1. C1 Ge1 Si14 in P-42m: GFN1-xTB (tight binding) elastic constant C44 61.02 GPa
2. Hf1 N2 Zr1 in C2/m: WC density of states within about 0.2 eV of the Fermi level 0.315 states/eV per atom